Simulation summary

[r²SCAN + transition-state theory] oxygen vacancy occupied by one hydrogen atom in amorphous InGaZnO₄ (quench rate 270 K/ps), averaged over sites (remark: a learned potential made the glass; not checked against measurements; in r2SCAN it would probably ionise first at some sites): log10 of the lowest-barrier hop's rate per second (charge +1, H moves among the metals, at 250 °C) = 0.1